Computed values

With an optimally tuned hybrid (PBE-based, with a spin-orbit correction), we obtain for diindium pentatelluride(I) an excess of the minimum direct energy gap over E<sub>g</sub> as predicted by the optimally tuned hybrid of 0.20 eV.

With r²SCAN+U, we obtain for MoWO<sub>6</sub> [P-1, #2] an ε<sub>s</sub> of 28.9.

With DFT (r2SCAN), we obtain for Os<sub>4</sub>MoB<sub>5</sub> [P-6m2, #187] a bulk modulus B of 352 GPa.

With DFT (r2SCAN), we obtain for Ti<sub>3</sub>Gd<sub>4</sub>O<sub>12</sub> [P-1, #2] a computed electronic band gap of 3.28 eV.

Calculations on the (112) surface of Li2MgSiO4 [I-4] with DFT (r2SCAN) yield a surface energy per unit area of 1.41 J m⁻².

With r²SCAN+rVV10, we obtain for the NbTlI<sub>3</sub>BrCl<sub>2</sub>(011) surface [P1, #1] (remark: may be polar) a surface energy per unit area of 0.17 J m⁻².

With DFT (r2SCAN), we obtain for lead magnesium tungstate [Pa-3, #205] a net magnetic moment μ of 0.00 μB/atom.

With r²SCAN+rVV10, we obtain for AlSi<sub>2</sub>C<sub>2</sub>N [P3m1, #156] a formation energy from the elements of -0.73 eV atom⁻¹.

With DFT (r2SCAN), we obtain for Sn<sub>2</sub>GeOsS<sub>4</sub> [P1, #1] a formation energy from the elements of -0.35 eV atom⁻¹.

Calculations on Mg<sub>2</sub>Ba<sub>4</sub>B<sub>3</sub>C<sub>9</sub>O<sub>15</sub>N<sub>9</sub> [R3, #146] with DFT (r2SCAN) yield an electronic dielectric permittivity ε<sub>el</sub> (r2SCAN meta-GGA) of 3.15.

Calculations on ScBiO<sub>4</sub> [P-42<sub>1</sub>m, #113] with r²SCAN+rVV10 yield a mass per unit volume of 6.86 g/cm^3, an E<sub>hull</sub> (compound itself excluded from the hull) of 39 meV/atom and an energy of cohesion of 5.21 eV atom⁻¹.

Calculations on AlMgB<sub>4</sub> [P6/mmm, #191] with r²SCAN, from the Fermi surface yield a ⟨ω<sub>p</sub>⟩ of 6.26 eV.

With r²SCAN+U, we obtain for CoTlPO<sub>4</sub> [P2<sub>1</sub>, #4] (temperature: 300) (remark: without scattering by spins) a maximum directional κ<sub>L</sub> at 300 K from the r2SCAN+U phonon Boltzmann transport equation of 0.71 W m⁻¹ K⁻¹, an average κ<sub>L</sub> at 300 K without isotope scattering (r2SCAN+U, phonon BTE) of 0.60 W m⁻¹ K⁻¹, a r2SCAN+U phonon thermal conductivity in the a direction at 300 K from Boltzmann transport theory of 0.52 W m⁻¹ K⁻¹, a b-axis lattice thermal conductivity κ<sub>l</sub> at T = 300 K from Boltzmann transport theory at the r²SCAN+U level of 0.71 W m⁻¹ K⁻¹ and a phonon thermal conductivity in the c direction at 300 K from the BTE with r2SCAN+U force constants of 0.57 W m⁻¹ K⁻¹.

With r²SCAN+rVV10, we obtain for SnTiRu<sub>2</sub> [P6<sub>3</sub>/mmc, #194] (remark: without scattering by electrons; metallic, and in good metals electrons carry most of the heat; the lattice part leaves out scattering by electrons, so may be too high) a κ<sub>lat</sub> along the a axis at 300 K from the phonon Boltzmann equation in r2SCAN of 4.23 W m⁻¹ K⁻¹, a BTE-calculated b-direction phonon thermal conductivity κ<sub>ph</sub> at 300 K in r2SCAN of 4.23 W m⁻¹ K⁻¹, a lattice contribution to the c-axis thermal conductivity at 300 K from Boltzmann transport theory at the r2SCAN level of 3.58 W m⁻¹ K⁻¹, a κ<sub>L</sub> (avg., isotopically pure, 300 K, r2SCAN-BTE) of 4.06 W m⁻¹ K⁻¹ and a r2SCAN Boltzmann-transport lattice thermal conductivity κ<sub>l</sub> along the best-conducting direction at 300 K of 4.23 W m⁻¹ K⁻¹.

Calculations on VBO4 [I-4] with DFT-PBEsol yield a bulk modulus B of 17 GPa.

With r²SCAN+rVV10, we obtain for CuCdAl3Sb2Te3 [Imm2] a computed electronic band gap of 0.48 eV.

With HSEsol, we obtain for AlCdSiAs<sub>3</sub> [C222<sub>1</sub>, #20] a computed direct gap E<sub>g</sub>^dir of 1.94 eV, a computed band gap in the presence of spin-orbit coupling of 1.73 eV, a mass per unit volume of 4.72 g/cm^3 and an E<sub>hull</sub> (compound itself excluded from the hull) of 14 meV/atom.

With DFT (r2SCAN), we obtain for Zn<sub>4</sub>Cu<sub>9</sub>La [I4/mcm, #140] a volume of 14.1 Å³ per atom.

Calculations on MnMgS<sub>2</sub> [Pmn2<sub>1</sub>, #31] with r²SCAN+rVV10 yield a net magnetic moment μ of 0.00 μB/atom.

Calculations on CrCaP<sub>2</sub>O<sub>7</sub> [P2<sub>1</sub>/c, #14] with PBEsol+U (remark: without LO-TO splitting) yield a highest Γ-point phonon frequency of 1237 cm⁻¹.

Calculations on GaVO4 [Cc] with DFT (r2SCAN) (remark: without LO-TO splitting) yield a highest Γ-point phonon frequency of 1008 cm⁻¹.

With DFT (r2SCAN), we obtain for the AlCdSrNaS<sub>4</sub>(010) surface [Pc, #7] an ionization potential of 5.26 eV.

Calculations on the NbTi<sub>3</sub>Hf<sub>2</sub>C<sub>2</sub>N<sub>4</sub>(01-14) surface [P-3m1, #164] with DFT-PBEsol yield a surface energy per unit area of 1.64 J m⁻².

With an optimally tuned hybrid (PBE-based), we obtain for Ta<sub>2</sub>Sc<sub>2</sub>SrBa<sub>3</sub>O<sub>12</sub> [P4<sub>2</sub>/mcm, #132] a tuned amount of Fock exchange in the short range of 24.3 % and a Wannier spread Ω of the orbital used for tuning of 1.48 Å².

Calculations on BiSr<sub>2</sub>Br [R-3m, #166] with r²SCAN+rVV10 yield a bulk modulus B of 25 GPa.

Calculations on Hg<sub>2</sub>SrKSb<sub>2</sub> [P-3m1, #164] with DFT (r2SCAN) yield a volume of 32.8 Å³ per atom.

With rev-vdW-DF2, we obtain for Sn<sub>2</sub>SrSb<sub>2</sub> [R-3m, #166] a formation energy from the elements of -0.46 eV atom⁻¹.

Calculations on the Pd<sub>6</sub>Ti<sub>3</sub>CaSr<sub>2</sub>Sb<sub>6</sub>(10-13) surface [P3m1, #156] with DFT (r2SCAN) yield a surface energy per unit area of 0.96 J m⁻².

Calculations on LiZnGeTaN<sub>4</sub> [I-4, #82] with DFT (r2SCAN) yield a volume of 11.9 Å³ per atom.

Calculations on CdSbO<sub>2</sub>Br [Cmcm, #63] with DFT (r2SCAN) yield a formation energy from the elements of -1.25 eV atom⁻¹.

With HSE06+D3, we obtain for B6O7N5H11 [P21] a computed electronic band gap of 6.35 eV.

Calculations on Mg2AgB3 [P-3m1] with DFT (r2SCAN) yield an elastic shear modulus of 82 GPa and a Young's modulus of elasticity of 200 GPa.